Q: What does DFT (PBE) give for a (010) slab of platinum digermanide (PtGe2) (Pnnm, No. 58) (9.4 Å slab)?
A: The mean distance to the nearest neighbour is 2.504 Å, the distance between the film's outermost nuclei is 7.793 Å and the shortest distance between two atoms is 2.473 Å.

Q: What does MACE-MPA-0 (machine-learned potential) give for neutral V_Li (site 1 of 2) in Li2O6SbTa (R3, No. 146) (vs. pure elements, 40 atoms/cell)?
A: The formation energy is 3.62 eV.

Task: estimate the DFT (PBE) result for NiPd (P-3m1, No. 164).
Answer: net magnetic moment 0.51 μB/atom

Q: What does PET-MAD-S 1.6+D3(BJ) (machine-learned potential) give for MoSeS (P-3m1)?
A: The volume is 19.2 Å³/atom.

Task: estimate the DFT (PBE) result for 4H-silver(0001) surface (12.1 Å slab).
Answer: work function 4.51 eV
When Ag (phase not stated) is measured, the work function is 4.26 eV (relatively uncertain, photoemission).

Q: What does MACE-MPA-0 (machine-learned potential) give for BiCuOTe (P4/nmm, No. 129)?
A: The volume is 20.0 Å³/atom.

Q: What does DFT-LDA give for a (110) film of IrAl (about 11 Å thick)?
A: The work function is 5.48 eV.

Q: What does r2SCAN meta-GGA give for neutral Pd_Hg in HgPd2Sb (Fm-3m, No. 225) (periodic cell with 32 atoms) (remark: doubtful)?
A: The density of states within about 0.4 eV of the Fermi level is 0.339 states/eV per atom.

Q: What does PBE+D3(BJ) give for a 2D form of Br2CdCl2Mg (Cm, No. 8) (thickness of 2 layers) (remark: doubtful)?
A: The electron affinity is 3.73 eV.

Task: estimate the DFT (PBEsol) result for ordered Ge2.5Si0.5N4 (Pm, No. 6).
Answer: lattice constant a 7.973 Å, lattice constant b 3.054 Å and lattice constant c 7.988 Å

Q: What does MACE-MPA-0 (machine-learned potential) give for neutral Ge_Si in ordered Si0.5Ge0.5 (P63/mmc, No. 194) (Ge-rich case, periodic cell with 32 atoms)?
A: The formation energy is 0.01 eV.

Task: estimate the PET-OMat-S (machine-learned potential) result for ordered Hf0.5Ti0.5Si(100) surface (Pmn21, No. 31) (3.7 Å slab).
Answer: surface energy 1.89 J/m2

Task: estimate the DFT (PBE) result for neutral V_Zn (site 2 of 4) in S2SeTeZn4 (Pm, No. 6) (vs. pure elements, 32 atoms/cell).
Answer: formation energy 2.76 eV

Q: What does SevenNet-0 (machine-learned potential) give for N_O in a sheet of CdH2O2 (1/14 substitution)?
A: The substitution energy is 4.27 eV.

Task: estimate the DFT-LDA result for Cu2Ni(100) surface (C2/m, No. 12) (7.6 Å slab).
Answer: work function 4.32 eV

Q: What does DFT (PBEsol) give for a (101) surface slab of AlTh2 (t ≈ 9 Å, outermost Al atoms replaced with Au) (remark: doubtful)?
A: The density of states within about 0.2 eV of the Fermi level is 1.309 states/eV per atom.

Task: estimate the PBE+D3(BJ) result for a 2D form of S4Se2Sn3 (C2/m, No. 12) (1 monolayer).
Answer: calculated smallest direct gap 0.980 eV

Q: What does PET-OMAD-S (machine-learned potential) give for CNZr2 (P4/mmm, No. 123)?
A: The formation energy is -1.51 eV/atom.

Task: estimate the r2SCAN meta-GGA result for a neutral S-on-Sb antisite in NiSbS (P213) (24-atom cell).
Answer: mean outward shift of the defect site's first shell of neighbours -0.169 Å and largest shift of a host atom 0.225 Å

Task: estimate the HSE06@PBE result for Cd3HgTe5Zn(010) surface (Cm, No. 8) (4.5 Å slab).
Answer: calculated band gap 2.57 eV

Task: estimate the PBEsol+D3(BJ) result for wurtzite indium antimonide(10-10) surface (12.1 Å slab).
Answer: electron affinity 3.98 eV
In the lab, InSb (phase not stated) shows an electron affinity of 4.59 eV (77 K).

Q: What does LAK give for a (110) slab of aluminum tantalate (AlTaO4) (C2/m, No. 12) (10.9 Å slab)?
A: The calculated smallest direct gap is 4.377 eV.

Task: estimate the DFT (PBE) result for a sheet of In8Se5S3.
Answer: mean electron effective mass 0.20 m_e

Task: estimate the DFT (PBEsol) result for Cs2FN (Imm2, No. 44).
Answer: volume 25.4 Å³/atom

Q: What does DFT (PBE) give for a neutral Sb vacancy in zinc-blende GaSb (F-43m) (32-atom cell, Sb-rich) (remark: doubtful)?
A: The formation energy is 2.58 eV.

Q: What does PET-OMat-S (machine-learned potential) give for L12-ordered Fe3Pt(111) surface (8.6 Å slab)?
A: The surface energy is 1.96 J/m2.

Q: What does PBEsol+U give for NiZrF6 (Fm-3m)?
A: The largest spin moment on one atom is 1.810 μB.

Q: What does DFT (PBEsol) give for AuIn (P4/mmm)?
A: The lattice constant a is 3.691 Å, the lattice constant c is 2.922 Å, the density is 13.01 g/cm³, the mean distance to the nearest neighbour is 2.922 Å and the shortest distance between two atoms is 2.922 Å.

Task: estimate the DFT (PBEsol) result for Ba_La in CuLa2Si3 (P-6m2, No. 187) (1/8 substitution).
Answer: density of states within about 0.4 eV of the Fermi level 0.549 states/eV per atom

Task: estimate the PBE+D3(BJ) result for Ag2NaS4Sb (I-42m, No. 121).
Answer: hole mass (harmonic mean over directions) 0.682 m_e

Task: estimate the MACE-MPA-0+D3(BJ) (machine-learned potential) result for ordered Al1.5Ga0.5O3 (Cm, No. 8).
Answer: energy of mixing from Ga2O3 and Al2O3 in the C2/m structure 16.62 meV/atom

Q: What does DFT-LDA give for neutral In_i in ordered In0.5Al0.5Sb (P3m1, No. 156) (vs. pure elements, 36 atoms/cell) (remark: doubtful: it includes the strain energy of another functional's geometry)?
A: The formation energy is 1.20 eV.